Simulation summary

MgGa2SnN4 (Pmn21), elements: metals by r²SCAN => ΔE for the lowest-energy site swap of two unlike atoms 0.33 eV
tetragonal ordered Mg0.5Hg0.5Te (I-42d, no. 122), elements: metals by r²SCAN => ΔE for the lowest-energy site swap of two unlike atoms -0.03 eV
LaCu5In (Pnnm), elements: metals by r²SCAN => ΔE for the lowest-energy site swap of two unlike atoms 0.83 eV
cubic Hg2Nb2O7 (Fd-3m, no. 227) by r²SCAN => ΔE for the lowest-energy site swap of two unlike atoms 2.71 eV